- Ge dangling bond (backed by three O) with P in place of the Ge near the interface of nitrided GeO2 on Ge(001), 5.1 Å into the a-GeO2 from interface 1: DFT-HSE06 (remark: one site in one model; one charge is only metastable; this method missed its lab check) transition level above valence band of Ge (+1/0) -0.79 eV
- Ge dangling bond (backed by two Ge and one O) with B in place of the Ge near the interface of Al2O3 on Ge(001), in the germanium, 0.8 Å away from interface 1 with Al2O3, top (001) face: DFT-r2SCAN (remark: one site in one model; one charge is only metastable; the defect moves or rebonds away from this site; the same calculation in HSE06 missed its lab check) transition level above valence band of Ge (-1/-2) 0.32 eV